Calculations on orthorhombic ordered MgSe0.25Te0.75 in Cmmm with r2SCAN yield a ΔE_f of -1.08 eV/atom. With HSE06, we obtain for orthorhombic Cs2CdS2 in Ibam a calculated E_gap of 3.31 eV. Calculations on SrCdSn2O6 in R3 with vdW-DF2 yield a ΔE_f of -2.02 eV/atom. Calculations on half-Heusler TiIrAs in F-43m ((001) biaxial strain, ε = +0.5%) with PBEsol yield a strain energy of 0.535 meV per atom and an average in-plane normal stress (+ tensile, − compressive) of 1.063 GPa. Calculations on monoclinic Ag2CdGeTe2Se2 in C2 ((100) biaxial strain, ε = +1.5%) with r2SCAN yield a lowest zone-center optical phonon frequency (negative if imaginary) of 28.50 cm^-1. With HLE17, we obtain for rhombohedral Al5N2As2Sb in R3m (lattice fixed to that of Ga5N2As2Sb) (remark: doubtful) a near-Fermi-level density of states (DOS, window half-width ≈ 0.2 eV) of 0.062 states/eV per atom. Calculations on tetragonal Cs2CaBr2I2 in I4/mmm with r2SCAN yield a maximum phonon frequency at Γ (simulation cell) of 205.2 cm^-1. With MACE-MPA-0 (machine-learned potential), we obtain for tetragonal La2EuCaMg2 in I4/mmm a B_0 of 25 GPa. With LDA, we obtain for tetragonal Rb2HgF5 in P4/mmm a ΔE_f of -2.29 eV/atom. Calculations on cubic Mg6TiO8 in Fm-3m (uniaxial strain ∥ [001]: +1.5%, transverse dimensions constant) with HSE06 yield a calculated direct band gap of 5.575 eV, a strain energy of 1.702 meV per atom and a σ_uniaxial (tensile > 0) of 3.556 GPa. Calculations on monoclinic ordered Hf0.2Ti0.8S2 in C2/m ((001) plane strained biaxially by +1.6%, remaining dimensions unchanged) with rVV10 (remark: without LO-TO splitting) yield a highest optical phonon frequency at Γ of 342 cm^-1. Calculations on monoclinic ordered Sc0.25In0.25Al0.5N in C2/m with HSE06 yield a calculated E_gap of 3.24 eV. Calculations on rhombohedral MgSnSe2 in R-3m with HSE06 yield a calculated E_gap of 0.71 eV. With HSE12s, we obtain for AlVO4 in F-43m (at 1.5 GPa) a calculated E_gap of 5.36 eV. Calculations on cubic NbAgNi4 in F-43m with LDA yield a volume of 11.9 Å³ per atom. Calculations on tetragonal CdAl2Te4 in P-42m (lattice fixed to that of ZnAl2Te4) with B3LYP yield a calculated E_gap of 2.62 eV.